crystal & case & functional & remark & result \\
\hline
layer of atomic O on the Mo/Si-terminated tetragonal MoSi2(110) surface & 5.6 O atoms/nm² & rev-vdW-DF2 & this method missed its lab check on pure metals & mean adsorption energy per O atom, O taken from gaseous H2O minus H2, negative if exothermic -0.95 eV \\
polar orthorhombic (Pca21) ZrO2 with Sc on 6.25% of the cation sites and Mo on 3.12% of the cation sites & stress-free, one quasi-random Zr29Sc2MoO64 cell, uniform polarization reversal with the polar and spacer layers swapping roles & GGA-PBEsol & not checked against measurements & energy of the switched state referenced to the as-built state, dopants staying on the same sites 1.9 meV per formula unit; P_sp (half the switching charge along c) 53.7 μC/cm2 \\
pristine (110) facet of GaP & reaction Bi(CH3)3(g) → Bi(CH3)2* + CH3* (dissociative adsorption; Bi(CH3)2 goes to the P atom and CH3 to the Ga atom) at two bonded surface atoms (bare Ga and bare P), 1.25 nm² cell & HSE06-D3(BJ)//r²SCAN+rVV10 & not checked against measurements & binding energy of the reactant to the surface (negative if bound) -1.23 eV; ΔE_rxn (separated reactants → product) -1.97 eV \\
freestanding ZrO2 membrane with (001) faces and 6 cation layers, derived from the monoclinic P21/c polymorph & 2×1 cell, bare, doped with 2 La for Zr and 1 O vacancy per 54 Å² cell, dopants in the second cation layer & r²SCAN+rVV10 & this method missed its lab check; includes a lasting rearrangement of the host; the doped film is only metastable with the dopants in the middle & relative energy of La at this site vs. the film center (negative if more stable here) -0.572 eV per La \\